Computed values

PET-OMat-S (machine-learned potential) gives VCrTi2Ta2C6 in C2 (remark: doubtful: the cell and its end members may not have kept one structure) a VTiTaC3–CrTiTaC3 mixing energy (Imm2 endmembers as reference) of 0.093 meV per atom.